First-principles data

- Ga₂I₃ (R3̄, #148): r2SCAN+rVV10 formation energy from the elements -0.44 eV atom⁻¹
- Rh₂TaB₂ (Imm2, #44): r2SCAN spin polarization P of the electric current (P < 0 for minority spin) 0.0 %, smallest principal value of the plasma frequency tensor 2.53 eV, plasma frequency maximized over polarization directions 4.57 eV, product of bulk resistivity and electron mean free path 17.2 10⁻¹⁶ Ω m², resistivity–mean free path product along the most favorable axis 11.1 10⁻¹⁶ Ω m², (ρλ)_max (worst axis) 24.8 10⁻¹⁶ Ω m²